At the the Boltzmann equation for a metal (on r2SCAN's electron-phonon coupling, with PBEsol's spin-orbit correction) level, hexagonal Al3 Sb3 Zr10 (P6̄2m, no. 189) shows a mean free path of electrons at 300 K in r2SCAN, with any correction for spin-orbit coupling of 4.7 nm, a phonon-limited resistivity at 300 K in r2SCAN, with any correction for spin-orbit coupling of 63.51 μΩ cm, a resistivity at 300 K of a square wire 8 nm wide in r2SCAN, with any correction for spin-orbit coupling of 56.4 μΩ cm, a Drude lifetime of the electrons at 300 K of 12.9 fs, a ratio of the highest to the lowest resistivity by direction in r2SCAN, with any correction for spin-orbit coupling of 1.93 and a phonon-limited resistivity at 300 K along the best direction in r2SCAN, with any correction for spin-orbit coupling of 43.08 μΩ cm.